DFT results

Formula & Space group & System & Theory & Remark & Result \\
\hline
splitting of chemisorbed HBr into bromine and hydrogen adatoms on Mo(321) pre-covered by bromine at 7.2 atoms/nm² & - & surface cell area 1.11 nm² & rev-vdW-DF2 & not checked against measurements & energy of reaction with all species adsorbed separately -2.10 eV \\
Ir(111), with a quarter layer of O in fcc hollows (2×2) & - & recoil ejection of O from the surface, single trajectory, topmost O bonded to 3 Ir atoms of the slab and given 4.96 eV of kinetic energy along the outward normal, 1.02 nm² supercell, T = 0 K & r2SCAN molecular dynamics & - & potential energy change at 7.31 fs 1.44 eV; potential energy change at 17.17 fs 3.48 eV; potential energy change at 32.47 fs 4.22 eV; potential energy change at 50.47 fs 4.42 eV \\
Ta(NtBu)(NEt2)3 adsorbed on chlorinated monoclinic HfO2(-111), with 2.3 terminal Cl and 6.9 bridging Cl per nm² & - & coverage 0.57 per nm², intact & rev-vdW-DF2//r2SCAN+rVV10 & not checked against measurements & E$_{slab}$+ads − E$_{slab}$ − E$_{ads}$,free -0.88 eV \\
step Ti(CH$_3$)Cl$_3$* + H* -> Ti(CH$_3$)Cl$_2$* + HCl* on Si-terminated C54 TiSi$_2$(111) at 17.6 H per nm² precoverage & - & surface cell area 1.36 nm² & harmonic transition-state theory on rev-vdW-DF2 & this method missed its lab check on clean surfaces' barriers; the surface itself rearranges; the layer rearranges into a higher form than its reference, and a lower one may exist; it may split as it lands; the layer has a lower arrangement that the search missed; the barrier may be far too high, as the path may not begin at the reactant's lowest pose; the search may have missed a lower arrangement of the layer; may include a further rebuilding of the surface; may be too fast, as any rise to the separated fragments isn't counted & 200 °C forward rate constant per site at unit coverages, log10(k/s⁻¹) -17.8; 300 °C forward rate constant per site at unit coverages, log10(k/s⁻¹) -12.2; 400 °C forward rate constant per site at unit coverages, log10(k/s⁻¹) -8.2 \\
NiCl$_2$(10$\bar{1}$4) slab with one more NiCl$_2$ unit & - & reaction Ni(NMe2)* + Cl* + HNMe2(g) → Ni(NMe2)2* + HCl(g) at the added Ni atom (originally bonded to 4 Cl), 1.44 nm² surface cell & r2SCAN+rVV10 & not checked against measurements & energy change on ligand uptake 0.57 eV \\
a-In–Ga–Zn–O with cation ratio In:Ga:Zn = 3:2:1 & - & Zn atom (bonded to 5 O; 2.82 Å from the defect) at an O vacancy holding one H (charge +1; as H on metal; the missing O was bonded to 2 In, 1 Ga and 1 Zn; nearest metals In at 2.0 Å, In at 2.1 Å, Ga at 2.7 Å, Zn at 2.9 Å and Zn at 3.0 Å) & r2SCAN meta-GGA & such values missed their lab check; a learned potential made the glass & ⁶⁷Zn quadrupolar coupling constant C_Q 28.8 MHz; electric field gradient asymmetry parameter 0.47 \\
dissociation of adsorbed AlH(CH$_3$)$_2$ into adsorbed Al(CH$_3$)$_2$ and H on Al/Ir-terminated IrAl(110) with 9.8 preadsorbed F atoms per nm² & - & surface cell area 1.02 nm² & RPBE//rev-vdW-DF2 & the layer has a lower arrangement that the search missed; the saddle has no imaginary mode on a rigid slab; the surface itself rearranges; the layer rearranges into a higher form than its reference, and a lower one may exist; the search may have missed a lower arrangement of the layer; may include a further rebuilding of the surface; the clean surface was searched harder than the layer; the clean surface's value is doubtful; it binds differently on the clean surface & change in transition-state energy from the clean surface, with both energies relative to the gas -0.91 eV \\
the transition state of the gas-phase protolysis SiH2Cl2 + CH3CH2OH → SiH2ClOCH2CH3 + HCl & - & singlet path & ωB97X-D3(BJ) & - & breaking silicon–chlorine bond distance 2.62 Å; MBO of the breaking Si–Cl bond 0.46; breaking hydrogen–oxygen bond distance 1.08 Å; MBO of the breaking H–O bond 0.62; forming Si–O bond length 1.76 Å; Mayer bond index for the forming Si-O bond 0.80 \\
OH-terminated α-cristobalite SiO$_2$(101) with 4.9 single Si-OH groups per nm² & - & band of the O-H stretch of weakly hydrogen-bonded OH bonded to Ru and Si (one mode per cell) at the reacting site after the step O-H* + Ru(EtCp)(dmpd) → O-Ru(dmpd)* + EtCpH (dmpd = 2,4-dimethylpentadienyl), cell area 1.6 nm² & rev-vdW-DF2 & not checked against measurements; the product may have lower forms & absolute IR intensity A per cell (E-field perpendicular to the surface) 5.5 km/mol \\
fluorinated α-Al$_2$O$_3$(0001) with 10.2 F/nm² & - & ligand transfer F* + BCl3 → Cl* + BFCl2, which hands Cl to a top Al atom (originally bonded to 2 O and 2 F), 1.37 nm² surface cell & rev-vdW-DF2//r2SCAN+rVV10 & r2SCAN+rVV10 missed its lab check on barriers; a lower path may exist; a more strongly bound state lies off this path; the starting site has a lower form & largest cumulative energy rise from any state to a later one on the reaction and desorption pathway 0.19 eV \\
zinc- and silicon-codoped wurtzite GaN, with 8.33% and 8.33% of cation sites occupied, respectively & - & (0001) thin film, in-plane biaxial strain -2%, one Ga$_{40}$Zn$_4$Si$_4$N$_{48}$ quasirandom supercell, homogeneous ferroelectric switching along the path through the planar h-BN-like configuration & r2SCAN+rVV10 & not checked against measurements & polarisation switching barrier 653.2 meV per formula unit; end-point energy difference of the switching path (final minus initial) at fixed dopant arrangement 0.9 meV per formula unit; P$_{sp}$ (half the switching charge along c) 144.2 μC/cm2 \\
amorphous gallium zinc oxide with an atomic Ga:Zn ratio of 1:5 & - & Zn atom (bonded to 4 O at 1.92 to 2.08 Å) (the lower in coupling of 2 such), melt-quench model no. 6, without defects & HSE06 on r2SCAN geometries & such values missed their lab check; a learned potential made the glass & ⁶⁷Zn quadrupolar coupling constant C_Q 22.6 MHz \\
initially clean Cu(111) with 13.7 Br atoms added per nm² & - & recoil ejection of CuBr from the surface, whole-group outward normal kick of CuBr (shared ligands counted), surface bonds 3 Cu-Br + 1 Br-Cu, Cu depth 1.39 Å below the highest atom, 0.66 nm² cell at 0 K & RPBE on r2SCAN geometries & the same calculation in r2SCAN missed its lab check on differences between elements' cohesive energies; may be of another electronic state than r2SCAN's & frozen-fragment dissociation energy for loss of neutral CuBr 2.47 eV \\
RuTi & Pm-3m & Ag migration by the vacancy mechanism, on Ru's site, paired with a vacancy of Ru & optB86b-vdW on r2SCAN geometries & not checked against measurements & vacancy–solute binding energy, positive for attraction 0.06 eV \\
the gas-phase oxidative addition Rh(Me-amd)(CO) + HF → RhH(Me-amd)F(CO) & - & Me-amd: N,N'-dimethylacetamidinate & transition-state theory with Eckart tunneling on ωB97M-V//ωB97X-D3(BJ) & this method missed its lab check on rates; may be far slower at low pressure & log₁₀ of the rate coefficient in cm³ molecule⁻¹ s⁻¹ at 100 °C in the high-pressure limit -15.2; log₁₀ of the rate coefficient in cm³ molecule⁻¹ s⁻¹ at 200 °C in the high-pressure limit -14.8; log₁₀ of the rate coefficient in cm³ molecule⁻¹ s⁻¹ at 300 °C in the high-pressure limit -14.5; log₁₀ of the rate coefficient in cm³ molecule⁻¹ s⁻¹ at 400 °C in the high-pressure limit -14.3 \\
CH$_3$OH* → CH$_3$O* + H* on Ru(0001) with 0.6 p-cymene molecules per nm² preadsorbed & - & 1.59 nm² cell, cymene: p-cymene & optB88-vdW//rev-vdW-DF2 & the same calculation in rev-vdW-DF2 missed its lab check on clean surfaces' barriers; the clean surface's cell may differ in width & change in transition-state energy from the clean surface, with both energies relative to the gas -0.01 eV \\